Simulation summary

Calculations on the (1 1 0) facet of cubic TiMnRuSn (F-43m) (slab thickness = 8.7 Å) with DFT (LDA) yield a total magnetic moment per atom of 0.43 μB/atom.

With SevenNet-0 (machine-learned potential), we obtain for tetragonal Ga5PAs2Sb2 (I-4m2) a lowest Γ-point phonon frequency excluding acoustic modes (imaginary reported as negative) of 38.90 cm⁻¹.